Within PET-OMat-S (machine-learned potential), the (11-20) surface of SrAuAg2 (space group R3m) (9.3 Å film) is found to have a surface formation energy of 0.63 J/m².
Within HSE06 hybrid DFT, the (100) surface of CaCO3-IIIb (space group P-1) (8.7 Å film) is found to have an ionization potential of 6.84 eV.
Within DD-RSH-CAM, c-Zr3N4 (space group I-43d) is found to have a computed largest eigenvalue gap in the neighborhood of the Fermi level of 1.547 eV and a computed energy gap between occupied and unoccupied states of 1.547 eV. As measured, Zr3N4 (I-43d) has a band gap of 1.6 eV (cubic Th3P4 type, direct; spectroscopy combined with theory, soft X-ray spectroscopy).
Li incorporated on the Ag sublattice (Li$_{\mathrm{Ag}}$) in RhAgF$_6$ (space group R$\bar{3}$, no. 148) (1-in-4 replacement) was studied in DFT (PBEsol), where its ΔE$_{sub}$ equals -3.53 eV.
A neutral vanadium-on-Ti antisite defect (site 3 of 3) in HfTi$_3$VN$_5$ (space group Cm, no. 8) (30-site supercell, all Δμ = 0 relative to the elemental phases) was studied in DFT (PBEsol), where its ΔE$_f$ equals 1.50 eV.
Within HSE06@PBE, ordered Ba$_{0.5}$Sr$_{0.5}$O (space group P$\bar{6}$m2, no. 187) is found to have a computed largest eigenvalue gap in the neighborhood of the Fermi level of 4.273 eV and a computed energy gap between occupied and unoccupied states of 4.273 eV.
Within PBEsol+SOC, TiFeSi(010) (space group Pnma, no. 62) (t$_{film}$ = 7.7 Å) is found to have a work function Φ of 4.72 eV.
Within MACE-MPA-0 (machine-learned potential), a neutral B vacancy (V$_{\mathrm{B}}$) (next to 2 B and 8 Fe) in MnFe$_6$CoB$_4$ (space group Cmm2, no. 35) (36-site supercell, all Δμ = 0 relative to the elemental phases) is found to have a ΔE$_f$ of 1.60 eV.
SiTe (space group C2) was studied in r2SCAN+D3(BJ), where its V/N equals 30.7 Å³/atom.
Within r2SCAN meta-GGA, a neutral Nb-on-Ru antisite (next to 1 Nb, 3 Ta and 4 Ti) in Ti3Ta2NbRu6 (space group P-3m1) (36-atom cell) is found to have a mean radial shift ⟨Δr⟩ of the defect's first neighbours (negative if inward) of -0.008 angstrom and a largest displacement magnitude among host-lattice atoms of 0.050 angstrom.
Within r2SCAN meta-GGA, PdAuNiSn$_2$(11$\bar{2}$0) (space group P3m1, no. 156) (t$_{film}$ = 4.4 Å) is found to have an average nearest-neighbor distance of 2.633 angstrom, a geometric slab thickness excluding atomic radii of 2.563 angstrom and a min. internuclear distance of 2.558 angstrom.
Within DFT-LDA, a neutral Au vacancy (V$_{\mathrm{Au}}$) in CoAuAgSn$_2$ (space group P3m1, no. 156) (30-atom host supercell) (remark: doubtful) is found to have a total spin magnetic moment of the cell of 0.015 μ_B.